| crystal | symmetry | case | functional | remark | bulk modulus B0 [GPa] |
|---|---|---|---|---|---|
| Y2SbTe | Imma | - | MACE-MPA-0 (machine-learned potential) | - | 58 |
| Ca2ZnGe | Fm-3m | on the lattice of Ca2ZnSn | DFT-PBEsol | - | 28 |
| TaNiGe | P4/nmm, No. 129 | - | SevenNet-0 (machine-learned potential) | - | 185 |
| Mg₂SiSe₄ | Fd-3m, No. 227 | - | optPBE-vdW | - | 59 |
| C₇H₈N₄O | P2₁, No. 4 | - | rVV10 | - | 14 |
| NbPt₂ | Fd-3m, No. 227 | - | DFT-PBEsol | doubtful: two programs disagree under PBEsol | 269 |
| BaLuTe2H | P4/mmm | on the lattice of BaLuTe2F | DFT-r2SCAN | - | 40 |
| ScAg2Zn | Fm-3m | - | DFT-PBEsol | - | 102 |
| BaO6Br2 | C2/c | - | SevenNet-0 (machine-learned potential) | doubtful: it relaxed to a cell whose proportions differ from the given one's by over 8% | 25 |
| Y₆ScGaN₈ | P2/m, No. 10 | - | PET-OMAD-S (machine-learned potential) | - | 167 |
| Zr₆GeBi₂ | P-62m, No. 189 | P-62m chemical order, 42% hetero-pairs | MACE-MPA-0 (machine-learned potential) | - | 107 |
| Rb2Sn3Te5 | C2/m | - | PET-MAD-S 1.6 (machine-learned potential) | - | 17 |
| RbOsF6 | R-3m | - | DFT-r2SCAN | - | 21 |
| Ru₇Al₃ | C2/m, No. 12 | - | DFT-PBEsol | - | 256 |
| WAlSe₄ | C2/m, No. 12 | - | PET-MAD-S 1.6 (machine-learned potential) | - | 60 |
| Sr₂CoB₂O₆ | C2/m, No. 12 | - | PET-OMat-S (machine-learned potential) | - | 92 |
| MnFe₁₄Al | Cmmm, No. 65 | - | MACE-MPA-0 (machine-learned potential) | - | 171 |
| Nb3Ru4Zn | R-3m | - | PET-OMat-S (machine-learned potential) | - | 214 |
| TlAgCdS₂ | P2/c, No. 13 | - | DFT-r2SCAN | - | 26 |
| Fe4Co5 | I4/mmm | - | MACE-MPA-0 (machine-learned potential) | - | 208 |
| Pb2CaNSb | P4/mmm | - | PET-OMat-S (machine-learned potential) | - | 55 |
| LiNbIrGa | F-43m, No. 216 | - | PET-OMAD-S (machine-learned potential) | - | 165 |
| Ti₆CrNi₅ | Cmmm, No. 65 | - | MACE-MPA-0 (machine-learned potential) | doubtful: the cell is unstable against strain in DFT | 137 |
| Hf₂Si | P-62m, No. 189 | - | DFT-r2SCAN | - | 145 |